Computed values

initially clean InP(110) after adsorption of 24.5 O atoms per nm², reaction H2O(g) → O(surface) + H2(g), 1.47 nm² surface cell; RPBE//r2SCAN+rVV10 (remark: r2SCAN+rVV10 missed its lab check on metals; a rebuilt layer, which a real surface needn't reach); mean energy change of the reaction on going from zero to this coverage: -0.12 eV
ruthenium (10-10) surface, bare before adsorption, with 8.7 × 10¹⁴ N atoms/cm² adsorbed, reaction 1/2 N2(g) → N(surface), 0.92 nm² surface cell; r2SCAN+rVV10 (remark: this method missed its lab check; r2SCAN+rVV10's magnetism here may be an artefact); mean energy change of the reaction on going from zero to this coverage: -0.69 eV; avg. reaction energy, initial coverage 6.5 nm⁻², final coverage as stated: -0.59 eV
initially bare ZrN(100), after adsorbing 7.2 O per nm², reaction H2O(g) → O(surface) + H2(g), 0.84 nm² cell; rev-vdW-DF2//r2SCAN+rVV10 (remark: not checked against measurements; a rebuilt layer, which a real surface needn't reach; the slab may be too thin); mean energy change of the reaction on going from zero to this coverage: -1.56 eV
OH/H-terminated GaN(10-10) (OH on every top Ga, H on every top N) with 1.0 OH nm⁻² exchanged for F, reaction OH(surface) + HF(g) → F(surface) + H2O(g), 0.99 nm² surface cell; HSE06//r2SCAN+rVV10 (remark: not checked against measurements); mean energy change of the reaction on going from zero to this coverage: -0.28 eV
gold (111) surface, bare before adsorption, with 4.6 × 10¹⁴ O atoms/cm² adsorbed, reaction 1/2 O2(g) → O(surface), 0.87 nm² surface cell; RPBE//r2SCAN+rVV10 (remark: r2SCAN+rVV10 missed its lab check; a rebuilt layer, which a real surface needn't reach); mean energy change of the reaction on going from zero to this coverage: 0.37 eV; avg. reaction energy, initial coverage 3.4 nm⁻², final coverage as stated: 0.72 eV
SiO2(0001) α-quartz surface bearing 9.7 F atoms per square nanometre, after each of 0.7 O atoms per square nanometre was swapped for 2 F atoms, reaction O(surface) + 2 HF(g) → 2 F(surface) + H2O(g), 1.44 nm² surface cell; r2SCAN+rVV10 (remark: not checked against measurements); mean energy change of the reaction on going from zero to this coverage: -0.77 eV
Ge(111), with one H on each top Ge atom, after replacing 0.8 H per nm² by Cl, reaction H(surface) + 1/2 Cl2(g) → Cl(surface) + 1/2 H2(g), 1.25 nm² cell; RPBE//r2SCAN+rVV10 (remark: r2SCAN+rVV10 missed its lab check on metals); mean energy change of the reaction on going from zero to this coverage: -1.49 eV
niobium (110) surface, bare before adsorption, with 26.1 × 10¹⁴ H atoms/cm² adsorbed, reaction H(g) → H(surface), 0.92 nm² surface cell; r2SCAN+rVV10 (remark: this method missed its lab check); mean energy change of the reaction on going from zero to this coverage: -3.15 eV
Br-covered Si(111) at 15.6 Br atoms/nm², starting from the clean (2×2) reconstruction with adatoms and rest atoms, reaction Br(g) → Br(surface), 1.53 nm² surface cell; HSE06//r2SCAN+rVV10 (remark: r2SCAN+rVV10 missed its lab check on metals; a rebuilt layer, which a real surface needn't reach); mean energy change of the reaction on going from zero to this coverage: -2.50 eV
H-terminated 4H-SiC(000-1) (one H per top C atom) after adsorption of 6.1 HCl per nm², reaction HCl(g) → HCl(surface, split or whole), 0.98 nm² surface cell; RPBE//r2SCAN+rVV10 (remark: r2SCAN+rVV10 missed its lab check on metals; a rebuilt layer, which a real surface needn't reach; on the hexagonally stacked one of this polytype's two terraces); mean energy change of the reaction on going from zero to this coverage: -0.11 eV; avg. reaction energy, initial coverage 4.1 nm⁻², final coverage as stated: 0.08 eV
β-Si3N4(0001) with 6.0 F and 6.0 NH per nm², after adsorbing 5.3 HF per nm², reaction HF(g) → HF(surface, split or whole), 1.50 nm² cell; r2SCAN+rVV10 (remark: not checked against measurements; a rebuilt layer, which a real surface needn't reach); avg. reaction energy, initial coverage 4.0 nm⁻², final coverage as stated: -1.27 eV
diamond(100)-(2×1), with one H on each dimer atom, after adsorbing 7.9 O per nm², reaction O(g) → O(surface), 1.01 nm² surface cell; r2SCAN+rVV10 (remark: this method missed its lab check on metals); mean energy change of the reaction on going from zero to this coverage: -4.70 eV
initially bare Rh(100), after adsorbing 10.5 F per nm², reaction 1/2 F2(g) → F(surface), 1.15 nm² cell; rev-vdW-DF2//r2SCAN+rVV10 (remark: r2SCAN+rVV10 missed its lab check); mean energy change of the reaction on going from zero to this coverage: -2.64 eV; avg. reaction energy, initial coverage 7.0 nm⁻², final coverage as stated: -2.32 eV
rearranged configuration of F-bearing a-HfO2 after HF adsorption at 6.7 molecules/nm², reaction HF(g) → HF(surface, split or whole), 1.20 nm² surface cell; RPBE//r2SCAN+rVV10 (remark: not checked against measurements; a rebuilt layer, which a real surface needn't reach; one patch of a glass that a learned potential made); avg. reaction energy, initial coverage 5.0 nm⁻², final coverage as stated: -0.57 eV